Computed values

RPBE//r2SCAN+rVV10 predicts that the removal of one surface atom as SiF4(g) on Si(110), with one H on each top Si atom, after replacing 4.8 H per nm² by F (1.25 nm² cell) (remark: not checked against measurements; an upper bound) has a ΔE<sub>rem</sub> (minimum over sites found, any ligands supplied by the surface) of 3.51 eV.